Computed values

We ran PBE0 on Ca2Y2O5 (space group Cmcm) and found that its volume per atom is 14 Å3/atom.
When KTa4Re2Sb4 (space group P4/mmm) is calculated with r2SCAN+rVV10, the volume per atom is 24 Å3/atom.
We ran DFT (r2SCAN) on La2Lu3YMoSb2 (space group Amm2) and found that its G-modulus is 38 GPa and its E-modulus is 94 GPa.
We ran r2SCAN+rVV10 on LuGaAs2 (space group P3m1) and found that its formation energy per atom is -0.8 eV/atom.
When CuInZrSe2S (space group Cmcm) (elements: metals) is calculated with r2SCAN+rVV10, the lowest antisite pair formation energy is 2.07 eV.
We ran DFT (r2SCAN) on Ca3CdZnAs2S2 (space group R3m) and found that its high-frequency dielectric constant ε_∞ (r2SCAN) is 7.31.
We ran DFT (r2SCAN) on Na2Ta3B8 (space group R-3m) and found that its volume per atom is 11 Å3/atom.
When Os3Ga2Sb5 (space group I-43m) is calculated with hybrid DFT (HSE06), the theoretical energy band gap is 0.8 eV.
We ran DFT (r2SCAN) on NaMn3Ir2As (space group P4/nmm) and found that its site magnetic moment (max.) is 3.61 μB, its magnetisation μ_0M is 0.00 T, its absolute value of the spin polarization at E_F is 0.00 % and its FM stabilisation energy against the most favourable competing order is -277 meV per magnetic atom.
We ran DFT (r2SCAN) on U4Tc7Ge6 (space group Im-3m) and found that its crystallographic density D_x is 11.95 g/cm^3, its energy above the lowest-energy combination of other phases is -114 meV atom⁻¹, its E_coh per atom is 5.71 eV/atom and its Fermi-level density of states is 0.50 per eV per atom.
When PbSb (space group Cmcm) is calculated with r2SCAN+rVV10, the crystallographic density D_x is 8.81 g/cm^3, the energy above the lowest-energy combination of other phases is 105 meV atom⁻¹, the E_coh per atom is 2.88 eV/atom and the Fermi-level density of states is 0.60 per eV per atom.
When Zr10ON10 (space group P3m1) is calculated with DFT (r2SCAN), the magnetization M is 0.0 μ_B/atom.
When Sc2CoRu (space group Fm-3m) is calculated with DFT (r2SCAN), the crystallographic density D_x is 6.49 g/cm^3, the energy above the lowest-energy combination of other phases is 24 meV atom⁻¹, the E_coh per atom is 5.20 eV/atom and the Fermi-level density of states is 0.70 per eV per atom.
We ran DFT (r2SCAN) on the (101) ZrPd6Zn surface (space group P4/mmm) and found that its E_vac − E_F is 4.6 eV.
Experiment gives MgSiO3 (perovskite, Pnma) a shear modulus of 177 GPa (298 K, Brillouin scattering). Experiment gives MgSiO3 (phase not stated) a Young's modulus of 90 GPa (ceramic). When high-pressure clinoenstatite (MgSiO3) (space group C2/c) is calculated with DFT (r2SCAN), the G-modulus is 84 GPa and the E-modulus is 205 GPa.
We ran RPBE on the (021) Co16B15 surface (space group Cm) (slab: large) and found that its N adsorption energy (RPBE) is -0.41 eV, its O adsorption energy (RPBE) is -0.40 eV and its ΔE_N* − ΔE_O* (RPBE) is -0.01 eV.
We ran DFT (r2SCAN) on Al3BC (space group R3m) and found that its lowest antisite pair formation energy is 5.05 eV.
When BeSiAs2 (space group Pna21) is calculated with DFT (r2SCAN), the theoretical minimum direct band gap is 1.45 eV.
When Na12Ag3InCl16 (space group Im-3m) is calculated with r2SCAN+rVV10, the magnetization M is 0.0 μ_B/atom.
When Mg8Cd8Sn16P31N (space group P1) is calculated with HSEsol, the theoretical energy band gap is 1.4 eV.
When CuAl3 (space group Pmm2) (no spin) is calculated with DFT (r2SCAN), the crystallographic density D_x is 4.08 g/cm^3, the E_coh per atom is 3.66 eV/atom and the Fermi-level density of states is 0.363 per eV per atom.
We ran r2SCAN+rVV10 on neutral Va_Zn in Ba2ZnSe3 (space group Pnma) (Zn-rich) and found that its formation enthalpy is 3.1 eV.
When CsLa8Zn4Si3AsO9 (space group P21/m) is calculated with DFT (r2SCAN), the volume per atom is 20 Å3/atom.
We ran r2SCAN+rVV10 on rock-salt LaTe (space group Fm-3m) and found that its surface energy γ of the lowest-energy face in its most stable termination is 0.58 J/m² and its work function of the most stable termination of the lowest-energy surface is 3.00 eV.